First-principles data

Ga7Ag2Sr3 (space group C2/m, #12) | r2SCAN+SOC | DOS within ~0.4 eV of E_F 0.358 states/eV per atom
NaBGeO4 (space group I-4, #82) | DFT (PBEsol) | mean atomic volume 11.5 Å³/atom
In5Au3Sb(010) surface (space group Imm2, #44), 13.9 Å thick layer | hybrid DFT (HSE06) | calculated VBM–CBM gap 0.00 eV
Ni3Fr2S4(110) surface (space group Fmmm, #69), 10.1 Å thick layer | DFT (r2SCAN) | maximum site-projected spin moment 0.727 Bohr magnetons
Sr2Bi2O2S3 (space group C2/m), Sb substituting for S (10-fold site), 1 in 9 | DFT (r2SCAN) | unit-cell edge length a 13.03 Å | lattice constant b 4.011 Å | c 9.576 Å | mean dopant-site bond length (CN = 10) 3.345 Å | volumetric strain based on volume per atom 2.708 %
HgMnK2Cl6(110) surface (space group P-1, #2), 3.6 Å thick layer | hybrid DFT (HSE06) (remark: not the ground state) | CBM depth below vacuum 3.06 eV
VSiSb(100) surface (space group P4/nmm, #129), 3.5 Å thick layer | MVS (remark: doubtful) | DOS within ~0.2 eV of E_F 0.333 states/eV per atom
K2SBr6 (space group Fm-3m) | MS0 | mean atomic volume 31.3 Å³/atom
Ti4N3 (space group I4/mmm), (100) surface, 6.3 Å film | HISS (remark: doubtful: it includes the strain energy of another functional's geometry) | surface formation energy 1.69 J m⁻²
Co2ZrHf5 (space group Cm, #8) | DFT (PBEsol) | mean atomic volume 18.6 Å³/atom
Al2ScSi(100) surface (space group I-4m2, #119), 9.7 Å thick layer | optB88-vdW | calculated VBM–CBM gap 0.00 eV
Ti2ScCaBa2O9 (space group P-3m1, #164) | DFT (PBEsol) | ΔE_f -3.10 eV per atom
SnCd6O8 (space group Fm-3m, #225), V(O)^× center (5-fold site), supercell of 30 atoms | DFT (r2SCAN) | calculated E_gap (HOMO-LUMO) 0.000 eV
Mg2SbAsTe4Br2 (space group Cm, #8) | GW (G0W0@r2SCAN) | calculated VBM–CBM gap 1.84 eV
LuPdAs (space group P31m) | DFT (PBEsol) | unit-cell edge length a 6.907 Å | c 3.887 Å
SnKFI2 (space group P2_1/m, #11), two-dimensional structure, 2 ML | r2SCAN+D3(BJ) | hole effective mass (harmonic mean over directions) 0.845 m₀
zinc metasilicate (ZnSiO3) (space group Pnma, #62) | SevenNet-0 (machine-learned potential) | ΔE_f -2.02 eV per atom [experimental value: ZnSiO3 (phase not stated): formation enthalpy -1263 kJ/mol (298 K)]
CuCsF3(101) surface (space group P4/mbm, #127), 6.7 Å thick layer | DFT (PBEsol) | calculated lowest direct band-gap energy E_dir 0.245 eV
Hf2CoNi6 (space group C2/m), (001) surface, 5.9 Å film | DFT (r2SCAN) | magnetic moment per atom 0.23 μB per atom
In3WTi4 (space group P4/mmm, #123), V(In)^× center (13-fold site), supercell of 32 atoms | hybrid DFT (HSE06) | DOS within ~0.4 eV of E_F 0.504 states/eV per atom
Ag2CdGeSe3Te (space group Cm), (010) surface, 8.4 Å film | GAM | calculated VBM–CBM gap 1.11 eV
Zr3MoRh2 (space group P4/mmm), neutral Rh vacancy, 24-atom cell | hybrid DFT (HSE06) | DOS within ~0.4 eV of E_F 0.600 states/eV per atom
Y4Ir4Ga (space group C2/m), neutral Y vacancy (6-fold site), 27-atom cell | r2SCAN+SOC | DOS within ~0.4 eV of E_F 0.595 states/eV per atom
NiSi (space group Pmmn), Au substituting for Si, 1 in 16 | optB88-vdW (remark: doubtful: it includes the strain energy of another functional's geometry) | substitution energy 0.84 eV